With HSE, we obtain for Si on Ga's site next to Te on P's site in zinc-blende GaP (space group F-43m) (charge +1, spin 1/2, about C3v symmetry, nucleus: P with 1 Si at 2.24 Å and 3 Ga at 2.37 to 2.39 Å, 2.24 Å from the atom with the most spin, mean of 3 alike) (remark: this charge is never the stable one; the isotropic part lacks core polarization) a principal ³¹P hyperfine value (smallest in size) of 192 MHz, a principal ³¹P hyperfine value (middle in size) of 193 MHz and a principal ³¹P hyperfine value (largest in size) of 209 MHz. Calculations on indium on the phosphorus site (In$_{\mathrm{P}}$) in indium(III) phosphide (charge +2, spin 1, about C3v symmetry, nucleus: P with 4 In at 2.52 to 2.57 Å, 4.3 Å from the atom with the most spin, mean of 6 alike) with HSE (remark: the ground state is unsure; the isotropic part lacks core polarization) yield a principal ³¹P hyperfine value (smallest in size) of 11.6 MHz, a principal ³¹P hyperfine value (middle in size) of 12.3 MHz and a principal ³¹P hyperfine value (largest in size) of 43.8 MHz.